Compound & System & Method & Result \\
\hline
the first intermediate in the aqueous cleavage of the Si-N bond of SiF2-NH in the ring SiF2NH(SiH2NH)2 (a cluster model of silicon nitride) by water (helped by H3PO4) & 3 further explicit waters, etchant at 1 mol/L, associative path; at this point: adduct & ωB97M-V/SMD//B3LYP-D4 & Wiberg bond order (WBO) of the silicon–nitrogen bond to the leaving group 0.73; IAO-derived charge of the silicon center 1.88 e; leaving N atom charge (IAO) -1.17 e; Wiberg bond order of the new Si–O bond 0.36 \\
the intermediate in the aqueous cleavage of the Si-N bond of SiF3-N(SiH3)2 (a cluster model of silicon nitride) by OH⁻ & no further explicit waters, etchant at 1 mol/L, associative path; at this point: adduct & ωB97M-V/SMD//B3LYP-D4 & Wiberg bond order (WBO) of the silicon–nitrogen bond to the leaving group 0.70; IAO-derived charge of the silicon center 1.95 e; leaving N atom charge (IAO) -1.34 e; Wiberg bond order of the new Si–O bond 0.71 \\
second intermediate in the aqueous cleavage of the Si-N bond of SiF2-NH in the ring SiF2NH(SiH2NH)3 (a cluster model of silicon nitride) by HF & 3 further explicit waters, etchant at 1 mol/L, associative path; at this point: adduct & ωB97M-V/SMD//B3LYP-D4 & Wiberg bond order (WBO) of the silicon–nitrogen bond to the leaving group 0.54; IAO-derived charge of the silicon center 1.94 e; leaving N atom charge (IAO) -0.97 e \\
fourth transition state in the aqueous cleavage of the Si-N bond of SiF3-NHSiF3 (a cluster model of silicon nitride) by F⁻ & 3 further explicit waters, etchant at 1 mol/L, associative path; at this point: Si-N breaks & ωB97M-V/SMD//B3LYP-D4 & Wiberg bond order (WBO) of the silicon–nitrogen bond to the leaving group 0.07; IAO-derived charge of the silicon center 2.03 e; leaving N atom charge (IAO) -1.06 e \\